DFT results

| Crystal | Space group | Case | Method | Remark | Result |
|---|---|---|---|---|---|
| La<sub>2</sub>Mo<sub>2</sub>C<sub>3</sub> | C2/m, #12 | - | PET-MAD-S 1.6 (machine-learned potential) | - | volume 16.6 Å3/atom |
| TaRuCoGa | F-43m, #216 | -1% biaxial strain in the (111) plane | r²SCAN | - | net spin moment 0.25 μ_B/atom |
| BaZrPd<sub>2</sub>Sb<sub>2</sub> | P-3m1, #164 | -3% biaxial strain in the (0001) plane | r²SCAN | - | lattice strain perpendicular to the (0001) planes 3.131 % |
| Ga2TeSe | Ima2 | -1.5% biaxial strain in the (001) plane | HSE06 | - | first-shell Se bond distance (max.) 2.423 angstrom; lattice strain perpendicular to the (001) planes 2.392 % |
| VPd<sub>6</sub>In | P4/mmm, #123 | at 2.5 GPa | r2SCAN+D3(BJ) | - | volume 14.8 Å3/atom |
| GeSnO<sub>3</sub> | R3m, #160 | - | GW (G0W0 from HSE06) | - | calculated electronic band gap 2.97 eV |
| MgY<sub>2</sub>Ag | Fm-3m, #225 | - | rSCAN | - | mean density of states in a window of roughly ±0.2 eV centred on E<sub>F</sub> 0.954 states/eV per atom; Fermi-surface average of v<sub>F</sub> 3.321 10⁵ m/s |
| CdSrCrSnO<sub>6</sub> | F-43m, #216 | - | MACE-MPA-0 (machine-learned potential) | without LO-TO splitting | highest Γ-point phonon frequency 743 cm-1 |
| C<sub>3</sub>H<sub>5</sub>NS<sub>2</sub> | P-1, #2 | at 3 GPa | HSE06+D3 | - | calculated lowest direct bandgap 3.613 eV; harmonic mean of the directional hole effective masses 0.999 m_e |
| Pb<sub>2</sub>MgSbAs | Cmc2<sub>1</sub>, #36 | - | HSE06 | - | calculated electronic band gap 0.51 eV |
| C<sub>8</sub>H<sub>10</sub> | P2<sub>1</sub>/c, #14 | at 4 GPa | HSE06+D3 | - | first-shell H bond distance (max.) 1.090 angstrom; dilatation ΔV/V -19.06 % |
| CoRuBr<sub>6</sub> | C2/m, #12 | - | HSE06 | - | net spin moment 0.37 μ_B/atom |